* Sc2YAl3N6 in P3m1: PET-MAD-S 1.6 (machine-learned potential) formation enthalpy -1.67 eV per atom
* OsSe2 in Pa-3: DFT-PBEsol formation enthalpy -0.25 eV per atom; vs experiment: formation enthalpy = -120.1 kJ/mol (cubic, 298 K)
* Ag2In2Se3S in Pm: PET-OMat-S (machine-learned potential) formation enthalpy -0.38 eV per atom
* CuScAl4O8 in R3m: DFT (LDA) formation enthalpy -3.04 eV per atom